Calculated properties

monoclinic ZrO2 (space group P21/c), Ta on Zr's site next to a vacancy of O, charge 0, spin 1/2, on the O site with 4 Zr at a mean 2.21 Å, about C1 symmetry, nucleus: Zr with 6 O at 2.08 to 2.22 Å, 3.34 Å from the atom with the most spin by HSE -> net spin on the atom (in its Voronoi cell) 0.028 electrons, net d spin on the atom (in its PAW sphere) 0.017 electrons
diamond cubic Si (space group Fd-3m), Pt on Si's site next to Sn on Si's site, charge +1, spin 1/2, about Cs symmetry, nucleus: Si with 4 Si at 2.35 Å, 3.76 Å from the atom with the most spin, mean of 2 alike by r²SCAN on HSE06 geometries -> net spin on the atom (in its Voronoi cell) 0.029 electrons